DFT results

1. (101)-oriented alpha-cristobalite SiO₂ with 4.9 Q3 Si-OH surface sites per nm², band of the O-H stretch of OH bonded to Hf and Si (one mode per cell) at the reacting site after the step Hf-O-H* + ZnEt2 → Hf-O-ZnEt* + C2H6 (earlier: HfCl4 binds at O-H and loses Cl as HCl, then H2O replaces the grafted group's Cl with OH, releasing HCl (three times)), 1.6 nm² cell: GGA-PBEsol (remark: not checked against measurements; another conformer than in r2SCAN+rVV10; the product may have lower forms) surface-normal component of the infrared intensity per cell 24 km/mol